First-principles data

DFT (r2SCAN) predicts that Y3MgRu2 (space group P4/mmm) has an interband imaginary permittivity ε″ at 3 eV of 11 and an interband imaginary permittivity ε″ at 5 eV of 7.2.
DFT (r2SCAN) predicts that Dy2Ni2Al (space group Immm) has an interband imaginary permittivity ε″ at 3 eV of 11 and an interband imaginary permittivity ε″ at 5 eV of 5.8.
DFT (r2SCAN) predicts that MgIr<sub>2</sub>Ge<sub>2</sub> (space group P4/nmm, #129) has an interband imaginary permittivity ε″ at 3 eV of 11 and an interband imaginary permittivity ε″ at 5 eV of 6.1.
DFT (r2SCAN) gives Ti<sub>3</sub>WN<sub>4</sub> (space group Pm-3m, #221) an interband imaginary permittivity ε″ at 3 eV of 2.4 and an interband imaginary permittivity ε″ at 5 eV of 5.6.